With HSE06 hybrid DFT, we obtain for the Cr_Hf defect in monoclinic hafnium oxide [P2_1/c, No. 14] (overall spin moment 3 μB when the defect charge is -1, 4 μB when it is -2) (remark: such energies were too low in their lab check) a vertical photoionization energy for electron emission from charge state -2 of 3.28 eV.